rev-vdW-DF2//r2SCAN+rVV10 gives the reaction O-H* + HfCpCl3 → O-HfCl3* + CpH (HfCpCl3 = trichloro(cyclopentadienyl)hafnium) at a full inhibitor layer of bis(dimethylamino)dimethylsilane (bound by SiMe2(NMe2)2 + H* → SiC4H12N* + C2H7N; 2.1 per nm²), less one molecule per cell, on amorphous SiO2 with 4.1×10¹⁴ OH/cm² (A = 1.45 nm² per cell) (remark: not checked against measurements; one patch of a glass that a learned potential made; the reference layer relaxed to a lower form; the slab has a lower form) an energy of the transition state with respect to the separated reactants of 0.94 eV, a surface reaction barrier starting from the adsorbed state of 1.61 eV, a ΔE‡ shift of the TS level by the inhibitor (inhibited − uninhibited, best site on each) of 0.78 eV, a reaction energy before product desorption, relative to the separated reactants of 0.26 eV and a reaction energy between isolated reactants and isolated products of 0.09 eV.
optB88-vdW//r2SCAN+rVV10 predicts that the reaction [C5H7O2]* + HfCp(NMe2)3 → NMe2* + [C5H7O2]Hf(C5H5)(NMe2)2 (HfCp(NMe2)3 = (cyclopentadienyl)tris(dimethylamido)hafnium) at a full inhibitor layer of acetylacetone (enol) (bound by Hacac + NH2* → C5H7O2* + NH3; 3.4 per nm²) on amorphous Si3N4 with 4.3 NH2 and 4.3 NH per nm² (1.16 nm² cell) (remark: not checked against measurements; a structure isn't fully relaxed; from a constrained structure, not a true saddle; its edge-sharing tetrahedra may be unusually reactive; one patch of a glass that a learned potential made; other bonds change too; the slab has a lower form) has an energy of the transition state with respect to the separated reactants of 4.43 eV and a surface reaction barrier starting from the adsorbed state of 5.30 eV.